Computed values

compound, symmetry, functional, bulk modulus [GPa]
CaPbTi₂O₆, #38, DFT-r2SCAN, 91